Computed values

Formula, Symmetry, Case, Theory, Remark, Density of electronic states g(E) within roughly 0.2 eV on either side of the Fermi level [states/eV per atom]
TaTe5, Cmcm, "ultrathin sheet, number of layers: 2", HSE06+D3(BJ), -, 0.359
Cs3PtO4, I4/mmm, "(100) slab, 10.1 Å thick film", SOGGA, -, 1.512
BaLa4, I4/mmm, "(101) slab, 3.7 Å thick film", r²SCAN, -, 2.105
ordered RuGe0.5Si0.5, Fm-3m, "(110) slab, 4.2 Å thick film", GGA-PBEsol, doubtful, 0.971